DFT results

Li₂SrSiO₄ in P3₁21, shear strain of +3.38% between the [112̄0] and [11̄00] directions by mBJ (remark: doubtful) => hole effective mass m_h* harmonically averaged over directions 4.000 m₀
AlBN₂ in P3m1 by LDA => hole effective mass m_h* harmonically averaged over directions 0.990 m₀
Ga₆Se₅S, two-dimensional crystal by GLLB-SC (remark: doubtful) => hole effective mass m_h* harmonically averaged over directions 2.939 m₀
bulk Janus 3R-MoSSe by rev-vdW-DF2 => hole effective mass m_h* harmonically averaged over directions 0.844 m₀